hydroxylated hexagonal La2O3(0001), with 10.0 OH per nm², surface O atom (bonded to 2 La, and to Al of the adsorbate; 0.1 Å below the adsorbate-free surface's top heavy atom; one of 2 alike) beside the adsorbed product of the step O-H* + O-AlMeCl* → (O)2AlCl* + CH4 (earlier: AlMe2Cl monomer binds at O-H and loses Me as CH4), coverage 0.83 per nm² by r2SCAN ΔSCF on r2SCAN+rVV10 geometries (remark: its lab check passed, but had no case like this; one of several forms of this termination; the surface is metastable, as it has a lower form; the product may have lower forms; a little less sure, as it converged slowly) -> binding energy E_b of the oxygen 1s level with respect to the vacuum level of the surface without adsorbates (calibrated to one measured line) 532.50 eV